Computed values

amorphous InGaZnO₄, O atom (bonded to 3 In; 1.93 Å from the defect) at interstitial H (charge -1; as a hydroxyl; nearest metals Ga at 2.3 Å, In at 2.8 Å, In at 2.9 Å, In at 3.2 Å and In at 3.3 Å) by LAK on r2SCAN geometries (remark: such values missed their lab check; a learned potential made the glass; it may ionize in a larger cell; metals trap two of the electrons, and in HSE06 such forms are almost never as stable as charge +1) => ¹⁷O quadrupolar coupling constant C_Q 3.66 MHz